DFT results

Task: estimate the r2SCAN result for La<sub>3</sub>Cu<sub>3</sub>Sb<sub>4</sub> (No. 220).
Answer: RMS displacement per Cartesian direction of Cu atoms at 0 K 4.7 pm, RMS displacement per Cartesian direction of Cu atoms at 300 K 9.7 pm, RMS displacement per Cartesian direction of Sb atoms at 0 K 3.6 pm, RMS displacement per Cartesian direction of Sb atoms at 300 K 7.9 pm, RMS displacement per Cartesian direction of La atoms at 0 K 3.6 pm and RMS displacement per Cartesian direction of La atoms at 300 K 8.4 pm